First-principles data

RuPdP (space group F-43m), Co substituting for Pd, 1 in 8 by DFT (r2SCAN) => lattice parameter a 5.534 Å, average of the 4 shortest interatomic distances from the doping site 2.270 Å, per-atom volume change ΔV/V_0 -1.468 %
Ca3Ag8 (space group Im-3m) by DFT (r2SCAN) => lattice parameter a 9.915 Å
Sr3VSi2O8 (space group P-3m1) by DFT (r2SCAN) => lattice parameter a 5.465 Å, lattice parameter c 6.977 Å
CaBa3Se4 (space group Cmmm, orthorhombic) by DFT (r2SCAN) => lattice parameter a 9.176 Å, cell parameter along the b axis 12.96 Å, lattice parameter c 4.585 Å
Cd2Mg2S3Te (space group R3m, rhombohedral), point defect I_Te, 1 in 4 by DFT (r2SCAN) => lattice parameter a 4.227 Å, lattice parameter c 41.77 Å, average of the 4 shortest interatomic distances from the doping site 2.925 Å, per-atom volume change ΔV/V_0 1.410 %
RbNbO3 (space group R3m) by hybrid DFT (HSE06) => lattice parameter a 5.774 Å, lattice parameter c 7.120 Å, density 5.486 g/cm3, average nearest-neighbour interatomic distance 2.050 Å, avg. distance from Rb to its 12 NNs 2.897 Å
Zn3Hg2Cd2Te7 (space group Cm, monoclinic), point defect Bi_Te (site 2 of 7), 1 in 21 by DFT (r2SCAN) => lattice parameter a 7.780 Å, cell parameter along the b axis 4.493 Å, lattice parameter c 26.11 Å, average of the 4 shortest interatomic distances from the doping site 2.813 Å, per-atom volume change ΔV/V_0 0.157 %
CoB2SnO6 (space group R-3), Sb substituting for Sn, 1 in 4 by DFT (r2SCAN) => lattice parameter a 4.742 Å, lattice parameter c 14.97 Å, average of the 6 shortest interatomic distances from the doping site 2.155 Å, per-atom volume change ΔV/V_0 1.195 %
wollastonite-type calcium metagermanate, point defect Fe_Ge (site 3 of 3), 1 in 6 by hybrid DFT (HSE06) => lattice parameter a 7.323 Å, cell parameter along the b axis 7.598 Å, lattice parameter c 8.114 Å, average of the 4 shortest interatomic distances from the doping site 1.779 Å, per-atom volume change ΔV/V_0 -0.006 %
Ge2SSe3 (space group Cm, monoclinic), point defect I_Se (site 1 of 3), 1 in 18 by r²SCAN+D3(BJ) => lattice parameter a 11.16 Å, cell parameter along the b axis 6.081 Å, lattice parameter c 6.158 Å, average of the 2 shortest interatomic distances from the doping site 2.750 Å, per-atom volume change ΔV/V_0 1.134 %
InLuTe2 (space group Cm, monoclinic) by hybrid DFT (HSE06) => lattice parameter a 7.498 Å, cell parameter along the b axis 4.330 Å, lattice parameter c 8.638 Å, density 6.742 g/cm3, average nearest-neighbour interatomic distance 3.145 Å, avg. distance from Te to its 3 NNs 3.046 Å
Pt2HfMgSb2 (space group I-42d, tetragonal) by DFT (r2SCAN) => lattice parameter a 6.324 Å, lattice parameter c 12.69 Å, density 10.95 g/cm3, average nearest-neighbour interatomic distance 2.721 Å, avg. distance from Sb to its 10 NNs 2.997 Å
AgCo4Nb3 (space group C2/m, monoclinic) by DFT-PBEsol => lattice parameter a 7.398 Å, cell parameter along the b axis 4.271 Å, lattice parameter c 7.367 Å, density 9.423 g/cm3, average nearest-neighbour interatomic distance 2.496 Å, avg. distance from Nb to its 8 NNs 2.591 Å
AlBaP2O8 (space group P-3m1, trigonal) by DFT (r2SCAN) => lattice parameter a 5.069 Å, lattice parameter c 7.290 Å
Al2Ru (space group I4/mmm, tetragonal), point defect Pb_Ru, 11.1% Pb by DFT (r2SCAN) => lattice parameter a 3.217 Å, lattice parameter c 8.356 Å, average of the 14 shortest interatomic distances from the doping site 2.917 Å, per-atom volume change ΔV/V_0 5.079 %
Pd3Fe (space group I4/mmm, tetragonal), point defect Mo_Fe, 1 in 8 by DFT (r2SCAN) => lattice parameter a 3.892 Å, lattice parameter c 7.638 Å, average of the 12 shortest interatomic distances from the doping site 2.728 Å, per-atom volume change ΔV/V_0 0.487 %
Rh4IrV (space group Cmmm, orthorhombic) by DFT (r2SCAN) => lattice parameter a 3.796 Å, cell parameter along the b axis 11.34 Å, lattice parameter c 3.800 Å, density 13.30 g/cm3, average nearest-neighbour interatomic distance 2.639 Å, avg. distance from Ir to its 12 NNs 2.657 Å
In5AlPSb5 (space group P1), Cd substituting for In (site 2 of 5), 1 in 20 by DFT (r2SCAN) => lattice parameter a 4.494 Å, cell parameter along the b axis 9.011 Å, lattice parameter c 10.11 Å, average of the 4 shortest interatomic distances from the doping site 2.745 Å, per-atom volume change ΔV/V_0 -0.261 %
In3AlAs2Sb2 (space group R3m), Mg substituting for In (next to 4 Sb), 8.33% Mg by DFT (r2SCAN) => lattice parameter a 4.369 Å, lattice parameter c 43.68 Å, average of the 4 shortest interatomic distances from the doping site 2.729 Å, per-atom volume change ΔV/V_0 -0.780 %
δ-Al3Ni2 (space group P-3m1), Sb substituting for Al (6-fold site), 1 in 18 by DFT (r2SCAN) => lattice parameter a 4.034 Å, lattice parameter c 4.885 Å, average of the 6 shortest interatomic distances from the doping site 2.477 Å, per-atom volume change ΔV/V_0 1.902 %
InMoO4 (space group P2_1/c, monoclinic) by DFT-PBEsol => lattice parameter a 7.535 Å, cell parameter along the b axis 5.199 Å, lattice parameter c 7.443 Å, density 6.388 g/cm3, average nearest-neighbour interatomic distance 1.945 Å, ∠(a, c) of the conventional cell 101.5 degrees
rutile magnesium fluoride by hybrid DFT (HSE06) => lattice parameter a 4.641 Å, lattice parameter c 3.054 Å; vs experimental value: a = 4.621, c = 3.052 Å (rutile)
potassium hexafluoropalladate(IV) (space group P-3m1, trigonal), point defect Ag_Pd, 1 in 6 by DFT (r2SCAN) => lattice parameter a 5.721 Å, lattice parameter c 4.616 Å, average of the 6 shortest interatomic distances from the doping site 1.978 Å, per-atom volume change ΔV/V_0 0.431 %
Zn2Cd5Se7 (space group R3m, rhombohedral), point defect Te_Se (site 3 of 7), 1 in 21 by hybrid DFT (HSE06) => lattice parameter a 7.386 Å, cell parameter along the b axis 4.265 Å, lattice parameter c 24.62 Å, average of the 4 shortest interatomic distances from the doping site 2.720 Å, per-atom volume change ΔV/V_0 0.994 %